DFT results

1. MnZnCl$_{2}$Br$_{2}$ in No. 12: DFT-r2SCAN net magnetic moment μ 0.83 μB per atom
2. SnGe$_{2}$Si$_{3}$N$_{8}$ in No. 6, +1% uniaxial strain along [001]: PBE+D3(BJ) average volume per atom 12.1 Å3/atom
3. indium aluminum gallium oxide In$_{2}$AlGaO$_{6}$ in No. 146, -3% biaxial strain in the (0001) plane: PBE0@PBE calculated E$_{gap}$ 4.49 eV
4. intermetallic Fe$_{2}$Pt$_{3}$ in No. 166, no spin: DFT (LDA) (remark: doubtful) average volume per atom 12.9 Å3/atom